Computed values

Cu2Sb-type manganese aluminum germanide by r²SCAN => maximum local moment m_max 2.57 μ_B, net magnetization 0.63 T, unsigned degree of spin polarisation at E_F 45 %, energy advantage of parallel spin alignment over the best alternative arrangement 24.4 meV per magnetic atom; vs experiment: ordered moment 1.7 μB (Cu2Sb type, for Mn, M(I) site), saturation magnetisation 0.36 T
Ru3NaO8 in No. 164 by r²SCAN (remark: the magnetic order is undecided) => maximum local moment m_max 1.20 μ_B, net magnetization 0.00 T, energy advantage of parallel spin alignment over the best alternative arrangement -1 meV per magnetic atom
CoFe3Si4 in No. 146 by r²SCAN => maximum local moment m_max 1.14 μ_B, net magnetization 0.43 T, unsigned degree of spin polarisation at E_F 71 %, energy advantage of parallel spin alignment over the best alternative arrangement 29 meV per magnetic atom
CuPtFeCrW4 in No. 139 by r²SCAN (remark: the magnetic order is undecided) => maximum local moment m_max 2.56 μ_B, net magnetization 0.00 T, unsigned degree of spin polarisation at E_F 0.00 %, energy advantage of parallel spin alignment over the best alternative arrangement -3 meV per magnetic atom